Calculated properties

| formula | case | functional | remark | electron-impact ionization rate coefficient (Maxwellian electrons, kT = 2 eV) [m³/s] | electron-impact ionization rate coefficient (Maxwellian electrons, kT = 3 eV) [m³/s] | electron-impact ionization rate coefficient (Maxwellian electrons, kT = 5 eV) [m³/s] | electron-impact ionization rate coefficient (Maxwellian electrons, kT = 10 eV) [m³/s] |
|---|---|---|---|---|---|---|---|
| gaseous NH | name: imidogen | binary-encounter-Bethe (BEB) theory on Hartree-Fock orbitals with an ωB97M-V threshold | not checked against measurements | 1.5e-17 | 2e-16 | 1.8e-15 | 1.2e-14 |